Simulation summary

formula, symmetry, system, theory, remark, result
Sr2LuWO6, C2/m, "neutral Sr vacancy, 30-atom cell", r2SCAN, -, average outward relaxation of the first-neighbor shell around the defect 0.223 angstrom; greatest distance moved by any host atom 0.267 angstrom
trigonal Mo2SSe3, "P3m1, trigonal", "neutral point defect Se_S, supercell size: 24 atoms", r2SCAN+D3(BJ), -, average outward relaxation of the first-neighbor shell around the defect 0.028 angstrom; greatest distance moved by any host atom 0.029 angstrom
Mg2In5Bi, Pbam, "neutral In vacancy (site 1 of 3), 32-atom cell", r2SCAN, -, average outward relaxation of the first-neighbor shell around the defect -0.103 angstrom; greatest distance moved by any host atom 0.603 angstrom
trigonal Cd7HgS2Se6, "P3m1, trigonal", "neutral point defect Hg_S (next to 3 Cd and 1 Hg), supercell size: 32 atoms", r2SCAN, -, average outward relaxation of the first-neighbor shell around the defect 0.230 angstrom; greatest distance moved by any host atom 0.581 angstrom
cubic ZrCu2Zn, "Fm-3m, cubic", "neutral point defect V_Zr, supercell size: 32 atoms", r2SCAN, -, average outward relaxation of the first-neighbor shell around the defect -0.502 angstrom; greatest distance moved by any host atom 0.975 angstrom
triclinic Ag3MnP2O8, "P-1, triclinic", "neutral point defect Mn_P, supercell size: 42 atoms", HSE06, -, average outward relaxation of the first-neighbor shell around the defect 0.140 angstrom; greatest distance moved by any host atom 0.183 angstrom
rhombohedral SrCo4O8, "R-3m, rhombohedral", "neutral point defect V_Co (site 2 of 2), supercell size: 26 atoms", r2SCAN, -, average outward relaxation of the first-neighbor shell around the defect 0.133 angstrom; greatest distance moved by any host atom 0.181 angstrom
cubic TlPdF3, "Pm-3m, cubic", "neutral point defect V_Tl, supercell size: 40 atoms", r2SCAN, -, average outward relaxation of the first-neighbor shell around the defect 0.061 angstrom; greatest distance moved by any host atom 0.061 angstrom
rhombohedral Al4PAs3, "R3m, rhombohedral", "neutral point defect V_Al (site 1 of 4), supercell size: 32 atoms", r2SCAN, -, average outward relaxation of the first-neighbor shell around the defect 0.074 angstrom
hexagonal MnWN2, "P6_3/mmc, hexagonal", "neutral point defect V_Mn, supercell size: 32 atoms", PBEsol, -, average outward relaxation of the first-neighbor shell around the defect 0.044 angstrom; greatest distance moved by any host atom 0.096 angstrom
C2BiO3, C2/m, "neutral C vacancy, 36-atom cell", r2SCAN+D3(BJ), doubtful: the result may have an error that comes from the set-up or the analysis, average outward relaxation of the first-neighbor shell around the defect -0.868 angstrom
rhombohedral Nb2W3Mo2, "R-3m, rhombohedral", "neutral point defect W_Nb, supercell size: 28 atoms", r2SCAN, -, average outward relaxation of the first-neighbor shell around the defect -0.012 angstrom; greatest distance moved by any host atom 0.021 angstrom